HSE run on tetragonal In2NiCu [No. 123] finished: mean density of states in a window of roughly ±0.2 eV centred on E_F = 0.201 states/eV per atom, Fermi velocity averaged over the Fermi surface = 11.72 10⁵ m/s
r²SCAN run on tetragonal Hf2Ti2C3 [No. 139], constrained to the Hf2Mo2C3 lattice finished: mean density of states in a window of roughly ±0.2 eV centred on E_F = 0.422 states/eV per atom
GGA-PBEsol run on rhombohedral NiRhF6 [No. 148], -2.4% (0001) biaxial strain finished: mean density of states in a window of roughly ±0.2 eV centred on E_F = 0.801 states/eV per atom, spin polarisation near the Fermi level = -50.14 %, highest spin moment of any atom = 1.737 μ_B, energy relative to the unstrained structure = 2.542 meV atom⁻¹, average in-plane stress (tensile positive) = -1.447 GPa
r²SCAN run on A15 Fe finished: mean density of states in a window of roughly ±0.2 eV centred on E_F = 0.765 states/eV per atom, highest spin moment of any atom = 2.819 μ_B [lab value: Fe (γ (fcc), Fm-3m): ordered moment = 0.7 μB (for Fe, approximate, metastable γ-Fe at low temperature)]
rev-vdW-DF2 run on rhombohedral AuBiTe2 [No. 166], constrained to the InBiTe2 lattice finished: mean density of states in a window of roughly ±0.2 eV centred on E_F = 0.486 states/eV per atom, Fermi velocity averaged over the Fermi surface = 6.260 10⁵ m/s
optB86b-vdW run on tetragonal GeHf2SiSb2 [No. 115], constrained to the GeNb2SiSb2 lattice finished: mean density of states in a window of roughly ±0.2 eV centred on E_F = 0.310 states/eV per atom
AM05 run on Cu5ZnSe [P4/mmm] finished: mean density of states in a window of roughly ±0.2 eV centred on E_F = 0.352 states/eV per atom
HSE03 run on rhombohedral InGa3BSb5 [No. 160] finished: mean density of states in a window of roughly ±0.2 eV centred on E_F = 0.036 states/eV per atom
HSEsol+SOC run on BaPdZnAl [R3m] finished: mean density of states in a window of roughly ±0.2 eV centred on E_F = 0.553 states/eV per atom, Fermi velocity averaged over the Fermi surface = 5.852 10⁵ m/s
HSE run on monoclinic V3S5Se [No. 8] finished: mean density of states in a window of roughly ±0.2 eV centred on E_F = 0.213 states/eV per atom
WC run on rock-salt GaTe, uniaxial strain ε = -1% along [111] finished: mean density of states in a window of roughly ±0.2 eV centred on E_F = 0.406 states/eV per atom, Fermi velocity averaged over the Fermi surface = 11.29 10⁵ m/s
LDA (VWN)+SOC run on hexagonal Mg2Sn [No. 194], constrained to the Mg2Ga lattice (remark: doubtful) finished: mean density of states in a window of roughly ±0.2 eV centred on E_F = 0.372 states/eV per atom